| Crystal | Symmetry | Case | Method | Remark | Relative total energy (P-6m2 phase taken as zero) [meV atom⁻¹] |
|---|---|---|---|---|---|
| RhCo intermetallic | R-3m | - | PET-OMat-S (machine-learned potential) | - | 29.98 |
| TiCu intermetallic | R-3m | - | revTPSS | doubtful: it includes the strain energy of another functional's geometry | 3.59 |
| indium gallium nitride (InGaN2) | Pna21 | - | r2SCAN | - | -313.1 |
| magnesium zinc oxide (MgZnO2) | R-3m | - | rigid-ion Morse (force field) | - | -69.59 |
| h-BN | P63/mmc | started as P63/mmc | LDA (VWN) | doubtful: it includes the strain energy of another functional's geometry | 2.17 |
| 6H-carborundum | - | P63mc starting geometry (form 2) | r2SCAN | doubtful: it includes the strain energy of another functional's geometry | -2095 |
| aluminium nitride (AlN) | P-6m2 | WC-type before relaxation | PET-MAD-S 1.6 (machine-learned potential) | doubtful: it includes the strain energy of another functional's geometry | 271.6 |
| CoCu intermetallic | Pm-3m | - | AM05 | doubtful: it includes the strain energy of another functional's geometry | 111.1 |
| indium gallium selenide (InGaSe2) | P4/ncc | - | r2SCAN+rVV10 | doubtful: it includes the strain energy of another functional's geometry | 22.56 |
| TiTa | R-3m | - | PET-OMAD-S (machine-learned potential) | - | 21.81 |
| indium aluminum nitride (InAlN2) | I-42d | - | optB88-vdW | doubtful: it includes the strain energy of another functional's geometry | -381.4 |
| gallium monotelluride (GaTe) | F-43m | - | PET-OMAD-S (machine-learned potential) | doubtful: it includes the strain energy of another functional's geometry | 306.4 |